Computed values

Formula  Space group  Method  r2SCAN mean plasma frequency ω$_{p}$ [eV]
1T-TiTe2  P-3m1  r2SCAN, from the Fermi surface  3.01
Sn$_{2}$Pb$_{2}$As$_{3}$  R$\bar{3}$m, rhombohedral  r2SCAN, from the Fermi surface  3.81